First-principles data

Ra(OH)Br·2H2O (space group P4/nmm, No. 129)
functional: r²SCAN+rVV10 shifted to the HSE06 gap
ordinary index no at 589 nm (E ⊥ c): 1.72
refractive index n in the crystallographic c direction at λ = 589 nm: 1.69

sodium protactinium chloride (Na2PaCl6) (space group P4_2/mnm, No. 136)
functional: r²SCAN+rVV10 shifted to the HSE06 gap
ordinary index no at 589 nm (E ⊥ c): 1.66
refractive index n in the crystallographic c direction at λ = 589 nm: 1.68

sodium calcium rhenium oxide (Na2Ca2ReO6) (space group C2/m, No. 12)
functional: r²SCAN shifted to the HSE06 gap
nb(589 nm): 1.62
n(589 nm) at 22° from the a axis: 1.89
refractive index n for 589 nm light polarised at 40° to the c axis: 1.98

lithium gold iodide (LiAuI6) (space group P-1, No. 2)
functional: r²SCAN+rVV10 shifted to the HSE06 gap
refractive index n for 589 nm light polarised at 45° to the c axis: 2.07
n (λ = 589 nm, E at 28° to b): 2.63
n(589 nm) at 44° from the a axis: 3.14

lithium vanadium oxide (LiV3O6) (space group P1, No. 1)
functional: r²SCAN+U shifted to the HSE06 gap
n (λ = 589 nm, E at 20° to b): 2.55
refractive index n for 589 nm light polarised at 60° to the c axis: 2.76
n(589 nm) at 29° from the a axis: 3.21

As2 Fe1 O6 (space group C2/m, No. 12)
functional: r²SCAN+U shifted to the HSE06 gap
refractive index n for 589 nm light polarised at 11° to the c axis: 1.94
nb(589 nm): 2.02
n(589 nm) at 11° from the a axis: 2.02

C6H4BrNO2 (space group P2_1/c, No. 14)
functional: r²SCAN+rVV10 shifted to the HSE06 gap
n(589 nm) at 29° from the a axis: 1.57
refractive index n for 589 nm light polarised at 34° to the c axis: 1.96
nb(589 nm): 2.05

intermetallic HfZr2Ni4Bi4 (space group I-42m, No. 121)
functional: r²SCAN shifted to the HSE06 gap
ordinary index no at 589 nm (E ⊥ c): 5.66
refractive index n in the crystallographic c direction at λ = 589 nm: 5.16

lithium titanium vanadium oxide (LiTiV2O6) (space group P1, No. 1)
functional: r²SCAN+U shifted to the HSE06 gap
n (λ = 589 nm, E at 44° to b): 2.70
n (λ = 589 nm, E at 56° to b): 2.83
n(589 nm) at 10° from the a axis: 2.99

C17H15N2O3P (space group P-1, No. 2)
functional: r²SCAN+rVV10 shifted to the HSE06 gap
refractive index n for 589 nm light polarised at 36° to the c axis: 1.69
n(589 nm) at 8° from the a axis: 1.89
n (λ = 589 nm, E at 45° to b): 1.93

strontium tantalum oxide (SrTa4O11) (space group P6_322, No. 182)
functional: r²SCAN shifted to the HSE06 gap
ordinary index no at 589 nm (E ⊥ c): 2.12
refractive index n in the crystallographic c direction at λ = 589 nm: 2.19

PbIn2Br6 (space group R3)
functional: r²SCAN shifted to the HSE06 gap with spin–orbit coupling
ordinary index no at 589 nm (E ⊥ c): 2.29
refractive index n in the crystallographic c direction at λ = 589 nm: 2.26

O12 P4 Sn1 Zn1 (space group C2/c, No. 15)
functional: r²SCAN shifted to the HSE06 gap
n(589 nm) at 57° from the a axis: 1.70
nb(589 nm): 1.70
refractive index n for 589 nm light polarised at 27° to the c axis: 1.75

cesium titanium bromide (CsTiBr4) (space group C2/c, No. 15)
functional: r²SCAN+U+rVV10 shifted to the HSE06 gap
nb(589 nm): 1.80
refractive index n in the crystallographic c direction at λ = 589 nm: 1.87
index of refraction for 589 nm light polarized perpendicular to the bc-plane: 1.99

calcium cerium selenide (CaCe2Se4) (space group I-42d, No. 122)
functional: r²SCAN+rVV10 shifted to the HSE06 gap
ordinary index no at 589 nm (E ⊥ c): 2.68
refractive index n in the crystallographic c direction at λ = 589 nm: 2.70

cesium vanadium bromide (Cs2VBr4) (space group I4/mmm, No. 139)
functional: r²SCAN+U+rVV10 shifted to the HSE06 gap
ordinary index no at 589 nm (E ⊥ c): 1.79
refractive index n in the crystallographic c direction at λ = 589 nm: 1.80